Computed values

At the r²SCAN level, the actinium silver arsenide AcAgAs2 (space group #129) shows an E_compound − E_competing phases of 31 meV per atom and an electronic DOS g(EF) of 0.22 per eV per atom.
According to r²SCAN, V3BrCl5 (space group #8) has an E_compound − E_competing phases of 34 meV per atom.
At the r²SCAN level, the cesium mercury fluoride Cs3Hg4F12 (space group #123) shows an E_compound − E_competing phases of 19 meV per atom.
At the r²SCAN level, Li2MnFe2O5 (space group P1) shows an E_compound − E_competing phases of 20 meV per atom.
According to PBE, Al2Ta4O13 (space group C2/m) has an E_compound − E_competing phases of 15 meV per atom.
At the r2SCAN+rVV10 level, K4TiMn2Sb4 (space group I-42m) shows an E_compound − E_competing phases of 32 meV per atom.
At the r2SCAN+D4 level, C3H3S2I (space group #2) shows an E_compound − E_competing phases of 154 meV per atom.
At the r²SCAN level, MoAs2P2 (space group C2/c) shows an E_compound − E_competing phases of 133 meV per atom, a cohesive energy (E_coh) of 3.83 eV per atom and an electronic DOS g(EF) of 0.13 per eV per atom.
According to r²SCAN, the iron ruthenium oxide FeRuO4 (space group #109) has an E_compound − E_competing phases of -10 meV per atom.
According to r2SCAN+U+rVV10, TiMoBr6 (space group P42/m) has an E_compound − E_competing phases of 39 meV per atom.
According to r²SCAN, RbZnSb (space group P63/mmc) has an E_compound − E_competing phases of -101 meV per atom.
At the r2SCAN+U level, the iron titanium oxide Fe3TiO6 (space group #1) shows an E_compound − E_competing phases of 51 meV per atom.
According to r²SCAN, RuPSe (space group #14) has an E_compound − E_competing phases of -88 meV per atom.
According to r²SCAN, Na5VO4(SO4) (space group #4) has an E_compound − E_competing phases of 32 meV per atom.
According to r²SCAN, Lu4O5S (space group #15) has an E_compound − E_competing phases of 102 meV per atom.
At the r2SCAN+U level, the barium nickel oxide BaNiO2 (space group #46) shows an E_compound − E_competing phases of 180 meV per atom.